Computed values

At the ωB97M-V without VV10//ωB97X-D3(BJ) level, gaseous Sn(dmamp) (name: (1-dimethylamino-2-methyl-2-propoxo)tin) (remark: not checked against measurements) shows an average static electronic dipole polarizability of 20.6 Å3. At the ωB97M-V without VV10//ωB97X-D3(BJ) level, gaseous LaBr (name: lanthanum monobromide) (remark: not checked against measurements; a ground state's spin is unsure; spin-contaminated) shows an average static electronic dipole polarizability of 28.2 Å3. At the ωB97M-V without VV10//ωB97X-D3(BJ) level, gaseous AsEt (name: ethylarsenic) (remark: not checked against measurements) shows an average static electronic dipole polarizability of 8.78 Å3. At the ωB97M-V without VV10//ωB97X-D3(BJ) level, gaseous SbHBr2 (name: dibromohydridoantimony) (remark: not checked against measurements) shows an average static electronic dipole polarizability of 13.0 Å3. According to ωB97M-V without VV10//ωB97X-D3(BJ), gaseous AsMe2(iPr) (name: isopropyldimethylarsine) (remark: not checked against measurements) has an average static electronic dipole polarizability of 14.6 Å3. At the ωB97M-V without VV10//ωB97X-D3(BJ) level, gaseous ZrCl(OMe)3 (name: chlorotrimethoxozirconium) (remark: not checked against measurements) shows an average static electronic dipole polarizability of 16.4 Å3. At the ωB97M-V without VV10//ωB97X-D3(BJ) level, gaseous WHF (name: fluorohydridotungsten) (remark: not checked against measurements) shows an average static electronic dipole polarizability of 7.49 Å3. According to ωB97M-V without VV10//ωB97X-D3(BJ), gaseous S(OH)(OEt) (name: ethoxo(hydroxo)sulfur) (remark: not checked against measurements) has an average static electronic dipole polarizability of 8.62 Å3. According to ωB97M-V without VV10//ωB97X-D3(BJ), gaseous BHMeCl (name: chloro(methyl)borane) (remark: not checked against measurements) has an average static electronic dipole polarizability of 6.34 Å3. At the ωB97M-V without VV10//ωB97X-D3(BJ) level, gaseous SnMe3(CH2tBu) (name: trimethyl(neopentyl)tin) (remark: not checked against measurements) shows an average static electronic dipole polarizability of 21.0 Å3. According to ωB97M-V without VV10//ωB97X-D3(BJ), gaseous AsH2(NCO) (name: (isocyanato)arsine) (remark: not checked against measurements) has an average static electronic dipole polarizability of 8.02 Å3. According to ωB97M-V without VV10//ωB97X-D3(BJ), gaseous Hf(OMe)4 (name: tetramethoxohafnium) (remark: not checked against measurements) has an average static electronic dipole polarizability of 16.7 Å3. According to ωB97M-V without VV10//ωB97X-D3(BJ), gaseous BiF3 (name: bismuth trifluoride) (remark: not checked against measurements) has an average static electronic dipole polarizability of 5.77 Å3. At the ωB97M-V without VV10//ωB97X-D3(BJ) level, gaseous VO(OMe)3 (name: trimethoxooxovanadium) (remark: not checked against measurements) shows an average static electronic dipole polarizability of 13.9 Å3. At the ωB97M-V without VV10//ωB97X-D3(BJ) level, gaseous AlH(NCO) (name: hydrido(isocyanato)aluminium) (remark: not checked against measurements) shows an average static electronic dipole polarizability of 8.82 Å3. At the ωB97M-V without VV10//ωB97X-D3(BJ) level, gaseous As(tBu)Cl2 (name: (tert-butyl)dichloroarsine) (remark: not checked against measurements) shows an average static electronic dipole polarizability of 16.3 Å3.